DFT results

Within DFT (r2SCAN), Zn at the Σ7 (321)[-111] symmetric tilt grain boundary in fcc Cu (substituting for Cu 0.5 Å from the boundary plane, one solute atom per 0.96 nm²) (remark: this method missed its lab check) is found to have an E_seg vs. substitutional solute in bulk Cu (E_seg < 0: segregation favored) of -0.10 eV.
Sb on Co's site in CoSi2 (Fm-3m) was studied in r2SCAN + defect scattering theory (remark: not checked against measurements), where its Δρ0/c in the dilute limit equals 6.71 μΩ cm per at.%.
Within r2SCAN on HSE06 geometries, aluminum-site zirconium (Zr_Al) in sapphire (aluminium oxide) (charge -1, spin 1, about C3 symmetry, nucleus: Zr with 6 O at 2.12 to 2.23 Å, part of the defect and with the most spin) is found to have a net spin within the atom's Voronoi cell of 1.319 electrons.
An O atom (bonded to 1 In, 1 Ga and 2 Zn; 2.95 Å from the defect) at an O vacancy holding one H (charge +1; as H on metal; the missing O was bonded to 1 In, 1 Ga and 2 Zn; nearest metals Zn at 1.8 Å, In at 2.2 Å, Zn at 2.3 Å, Zn at 3.0 Å and Ga at 3.1 Å) in a-InGaZnO4 model prepared by cooling at 3 K/ps was studied in HSE06 on r2SCAN geometries (remark: such values missed their lab check; a learned potential made the glass), where its C_Q (e²qQ/h) of ¹⁷O equals -2.03 MHz.
Within RPBE on rescaled rev-vdW-DF2 geometries, Al substituting for one Ru atom at a depth of 4.2 Å in Ru/Si-terminated RuSi(110) (CsCl structure) (remark: the same calculation in rev-vdW-DF2 missed its lab check on pure metals) is found to have an Al_Ru defect formation energy with chemical potentials from solid Al and solid Ru of 2.26 eV.
A freestanding (100) thin film (t = 3.13 nm) of cubic RuAl (ruthenium aluminide) (Pm-3m, No. 221) (21 atomic planes, top and bottom surfaces terminated by aluminum) was studied in RPBE on rescaled r2SCAN geometries, where its g(EF), electronic density of states per atom at the Fermi level equals 0.741 states/(eV atom).
Tantalum-site tungsten (W_Ta) in B-tantalum(V) oxide was studied in r2SCAN with HSE06 band edges (remark: spin-orbit coupling matters here, and is left out; less sure for a partly filled d or f shell; the host's gap is unsure), where its E(+1/0) - E_VBM equals 3.63 eV and its E_CBM - E(+1/0) equals 1.11 eV.
Within r2SCAN ΔSCF on r2SCAN+rVV10 geometries, a C atom (bonded to 3 H and C; one of 5 alike) of intact adsorbed Nb(OEt)5 on α-cristobalite SiO2(101) with 4.9 single silanols per nm² (coverage 0.61 per nm²) (remark: not checked against measurements) is found to have a core-level C 1s binding-energy shift (relative to C bonded to 3 H and C in gaseous Nb(OEt)5) of -0.54 eV, an initial-state part of the C 1s shift (relative to C bonded to 3 H and C in gaseous Nb(OEt)5) of 0.21 eV and a final-state (screening) part of the C 1s shift (relative to C bonded to 3 H and C in gaseous Nb(OEt)5) of -0.75 eV.
gaseous P(OiPr)3 was studied in PBE0-D3(BJ), where its magnitude of the dipole moment equals 1.73 D, its highest occupied molecular orbital eigenvalue, ε_HOMO equals -6.75 eV, its computed frontier orbital energy gap equals 6.57 eV, its E_ZPVE equals 782.0 kJ mol⁻¹, its standard molar entropy at 298 K equals 549 J/(mol K) and its harmonic frequency of the strongest IR band equals 1002 cm-1.
Within r2SCAN + T-matrix and Boltzmann transport, Y on C's site in 4H-SiC (P63mc) (4H polytype, quasi-cubic (k) C site, charge +3, Y relaxed off the site, like an interstitial beside a vacancy, no free-carrier scattering, 1e20 defects/cm³, averaged over directions) (remark: this method missed its lab check on dopants that give free carriers; the defect's scattering is probably a little low) is found to have a phonon thermal conductivity degradation (T = 300 K) of 71 % and a defect-induced thermal resistivity at room temperature of 5.7 m K/kW.
a regular Si-O bond near the interface of HfO2/SiO2 on Si0.75Ge0.25(001) strained to Si (0.5 Å into the amorphous SiO2 from interface 1, the upper (001) face of Si0.75Ge0.25 against SiO2, total charge 0, reaction: Si-O + H2 → Si-H + H-O) was studied in hybrid DFT (HSE06) (remark: one path at one site in one model; may include a change elsewhere in the stack; the reactants have a lower arrangement; not checked against measurements), where its initial-state energy on the reaction path, measured from the bare neutral site and isolated H2 equals 0.15 eV.
the gas-phase ion-pair formation e⁻ + ZnEt(iBu) → ZnEt⁻ + iBu⁺ (rearranged) + e⁻ was studied in r2SCAN-D4//ωB97X-D3(BJ) (remark: not checked against measurements), where its thermodynamic threshold energy at 0 K equals 8.48 eV.
The fluorine interstitial (F_i) in InAs (indium(III) arsenide) (q = -1, defect density 1×10²⁰ cm⁻³, without phonon-carrier scattering) was studied in PBEsol (partly with r2SCAN force constants) + T-matrix and Boltzmann transport (remark: the same calculation in r2SCAN missed its lab check on dopants that give free carriers; the defect's scattering is probably a little low; the host's gap nearly or wholly closes in this functional), where its κph at T = 200 K equals 22.1 W/(m·K), its κph at T = 400 K equals 11.0 W/(m·K) and its κph at T = 600 K equals 7.06 W/(m·K).
A Si atom (bonded to 4 O at 1.58 to 1.61 Å; 2.0 Å into the amorphous SiO2 from the interface) in a stack of nitrided SiO2/4H-SiC(11-20) was studied in HSE06 ΔSCF (remark: atoms' shifts narrowly missed their lab check; one small model of the interface; the frozen core made Si's shifts 12% too large in test molecules; includes this model's interface dipole), where its Si 2p BE shift (reference: mean peak position inside the 4H-SiC) equals 2.23 eV.
Within HSE06 on r2SCAN+rVV10 geometries, polar orthorhombic HfO2 containing Sn on 3.12% of cation sites and uncompensated V_O on 3.12% of O sites (zero stress, single Hf31SnO62 SQS, homogeneous polarization switching via the tetragonal phase) is found to have a computed energy band gap (at the transition state) of 2.61 eV.
Within hybrid DFT (HSE06), O vacancy near the amorphous Al2O3/amorphous InGaZnO4 interface (mixed Ga/Zn coordination (2 Ga, 2 Zn), 5.1 Å inside a-InGaZnO4 from interface 1) (remark: one site in one model; one charge is only metastable; the glass itself may hold the carrier; includes a wider rearrangement of the stack; not converged with the cell's size; a lower structure may be missing; this method missed its lab check) is found to have a thermodynamic transition level ε(+2/0) relative to the valence band maximum of amorphous InGaZnO4 of 3.24 eV, a separation between the amorphous InGaZnO4 conduction-band edge and the +2/0 trap level, EC − Et of -0.62 eV, a thermodynamic transition level ε(+2/0) relative to the valence band maximum of amorphous Al2O3 of 2.80 eV and a separation between the amorphous Al2O3 conduction-band edge and the +2/0 trap level, EC − Et of 2.63 eV.
Within hybrid DFT (HSE06), the tungsten interstitial (W_i) in monoclinic hafnium dioxide (P21/c, No. 14) (charge -3, spin 1/2, about C1 symmetry, nucleus: Hf with 7 O at 2.05 to 2.24 Å, 4.4 Å from the atom with the most spin) (remark: hardly checked against measurements for such a metal; this charge is never the stable one; the isotropic part lacks core polarization) is found to have a ¹⁷⁷Hf principal hyperfine coupling constant (smallest in magnitude) of 11.1 MHz, a hafnium-177 hyperfine interaction tensor eigenvalue with the middle absolute value of 11.4 MHz and a largest-magnitude principal value of the ¹⁷⁷Hf hyperfine tensor of 13.4 MHz.
Within r2SCAN-D4/SMD//B3LYP-D4, the aqueous cleavage of the Si-N bond of Si(OH)3-NH2 (a cluster model of silicon nitride) by H3PO4 (4 further explicit waters, etchant at 1 mol/L, associative path) (remark: this method missed its lab check; the change with temperature is unreliable; ωB97M-V's Si-N barriers are far below those from measured etch rates) is found to have a log10 k (Eyring, per bond, k in s⁻¹, 80 °C, 1 M etchant) of 9.8 and a log10 k (Eyring, per bond, k in s⁻¹, 160 °C, 1 M etchant) of 10.4.
a-W60N15O25 (formed by rapid cooling of the melt) was studied in LDA on PBEsol geometries (remark: its elements have begun to separate, so it may depend on the cell's size; a learned potential made the glass), where its total DOS per atom at the Fermi energy equals 0.44 states/(eV atom).
gaseous InH2(AsH3) (name: (arsine)dihydridoindium) was studied in binary-encounter-Bethe (BEB) theory on Hartree-Fock orbitals with an ωB97M-V threshold (remark: not checked against measurements), where its Maxwell-averaged electron ionisation rate coefficient ⟨σv⟩ at Te = 2 eV equals 1.1e-15 m³/s, its Maxwell-averaged electron ionisation rate coefficient ⟨σv⟩ at Te = 3 eV equals 5.3e-15 m³/s, its Maxwell-averaged electron ionisation rate coefficient ⟨σv⟩ at Te = 5 eV equals 2.3e-14 m³/s and its Maxwell-averaged electron ionisation rate coefficient ⟨σv⟩ at Te = 10 eV equals 9.3e-14 m³/s.
A free-standing [110] NW (diameter 1.27 nm) of cubic Mo (molybdenum) (Im-3m, No. 229) (temperature 300 K, axial current flow, 36 atoms in the 1D unit cell) was studied in RPBE on rescaled r2SCAN geometries (remark: not checked against measurements; the k-mesh may miscount a channel), where its ballistic conductance Gb equals 12.8 G₀, its ballistic conductance per unit area equals 0.774 ×10¹⁵ S/m², its ratio of ballistic conductance per cross-sectional area to that of the bulk equals 0.663 and its (σ/τ)/(σ/τ)_bulk at equal constant τ equals 0.233.
Within ωB97M-V//ωB97X-D3(BJ), the gas-phase bond fission of GaFI2 yielding GaI2 + F (remark: not checked against measurements) is found to have a bond strength (BDE, 0 K) of 5.02 eV.
The reaction ZrCl2* + F* + HCl(g) → ZrCl3* + HF(g) at the added Zr atom (originally bonded to 6 F) on β-ZrF4(100) bearing one additional ZrF4 unit (1.54 nm² supercell) was studied in r2SCAN+rVV10 (remark: not checked against measurements), where its ligand-uptake reaction energy equals 0.29 eV.
Within r2SCAN+rVV10//rev-vdW-DF2, the reaction SiH4* + Cl* → SiH3* + HCl* on Ni/Si-terminated NiSi(010) (axes b < a < c) (remark: the same calculation in rev-vdW-DF2 missed its lab check) is found to have an activation barrier from reactants adsorbed at infinite separation of 1.37 eV.
The reaction SiH3Cl → SiH3* + Cl* on p(2×2) asymmetric-dimer structure of clean Ge(100) (surface cell area 1.28 nm²) was studied in HSE06-D3(BJ)//r2SCAN+rVV10 (remark: r2SCAN+rVV10 missed its lab check on barriers; a lower path may exist), where its ΔE‡ (from the adsorbed state) equals 0.26 eV and its transition-state energy relative to the separated reactants equals -0.32 eV.
Within rev-vdW-DF2//r2SCAN+rVV10, the reaction N-H* + Hf(NMe2)4 → N-Hf(NMe2)3* + HNMe2 (first ligand exchange) on TiN(111), with a full layer of NH in the places of the next N (0.93 nm² supercell) (remark: not checked against measurements; includes a rearrangement after desorption) is found to have a product desorption energy of -0.65 eV.
Within r2SCAN+rVV10, C2H2 on O-precovered Ru(0001) (quarter monolayer, hcp hollows, 2×2 periodicity) (intact molecule, surface coverage 0.99 nm^-2) is found to have a deformation energy of the substrate of 0.23 eV, a deformation energy of the adsorbate of 2.79 eV, an interaction energy between the distorted adsorbate and distorted surface of -5.83 eV, a nonlocal dispersion contribution to the adsorption energy of -0.30 eV, a ΔZPE of adsorption of 0.08 eV and a highest harmonic ν̃ of the adsorbate of 3089 cm-1.
Within ωB97X-D3(BJ), gaseous MoOCl(OH)⁻ (doublet, anion of: chloro(hydroxo)oxomolybdenum) is found to have a distance from the Mo centre to the nearest ligand O atom of 1.676 Å, a max. central atom-ligand distance d(Mo-O) of 1.954 Å, a Mo-Cl internuclear distance of 2.351 Å, an angle subtended at Mo by Cl and O of 119 ° and an angle between two Mo–O bonds of 122 °.
a rocksalt-structured MgO/BeO superlattice with (110) interfaces (3 and 1 cation planes in turn, stress-free, space group Pm, pseudocubic axes a ≤ b, single domain at 0 K and fixed strain) was studied in DFT (PBEsol) (remark: not checked against measurements; r2SCAN+rVV10 misses the rise in permittivity seen in real (Be,Mg)O films), where its average total (electronic + ionic) dielectric constant equals 9.54, its static k value (out of plane) equals 8.48, its a-axis static dielectric constant equals 8.98, its static permittivity εb equals 8.98 and its c-axis static dielectric constant equals 10.7.
Within B2GP-PLYP-D3(BJ)//ωB97X-D3(BJ), the gas-phase dissociative ionization e⁻ + Zn(NHMe) → Zn + NHMe⁺ (rearranged) + 2 e⁻ (remark: not checked against measurements) is found to have a thermodynamic threshold energy at 0 K of 6.63 eV.
gaseous SnHBr3 (name: tribromohydridotin) was studied in ωB97M-V without VV10//ωB97X-D3(BJ) (remark: not checked against measurements), where its static electronic polarizability (αxx + αyy + αzz)/3 equals 15.5 Å3.
Within r2SCAN+rVV10, a Pca2_1 Hf0.5Zr0.5O2 (101) slab in vacuum (4 cation layers) (polar axis: c, ordering: alternate Hf and Zr planes, adsorbates per 37 Å²: 1 OH⁻ on positive face, 1 H⁺ on negative face) (remark: not checked against measurements; sensitive to the arrangement of H; the k-mesh can miss a band edge) is found to have an ionization energy (IE) of the surface toward which the polarization points of 6.10 eV, an ionization energy of the negative polar surface of 6.31 eV, a depth of the conduction band minimum below the vacuum level of the positive polar face of 1.70 eV, an EA (negative polar face) of 1.91 eV and a computed energy band gap (counting any surface states) of 4.40 eV.